{"compound": "gas-phase reaction SiF4(NHMe2) → SiF4 + HNMe2", "method": "ωB97M-V//PBE0-D3(BJ)", "remark": "not checked against measurements", "bond dissociation enthalpy at 298 K [kJ/mol]": 56.0, "Gibbs energy of reaction at 298 K and 1 bar [kJ/mol]": 8, "Gibbs energy of reaction at 500 K and 1 bar [kJ/mol]": -25, "Gibbs energy of reaction at 700 K and 1 bar [kJ/mol]": -58}
{"compound": "Mo(110) with one threefold-site O atom per two top-layer Mo atoms (2×1 periodicity)", "system": "C atom (in C2H5; bonded to 3 H and C) of reacted GaEt3 (split into C4H10Ga (on O) and C2H5 (on Mo)), adsorption density 0.89 nm⁻²", "method": "RPBE ΔSCF on r2SCAN+rVV10 geometries", "remark": "not checked against measurements; other products may be lower", "core-level C 1s binding-energy shift (relative to C bonded to 3 H and C in gaseous GaEt3, after adding the adsorbate-free surface's work function) [eV]": -1.08}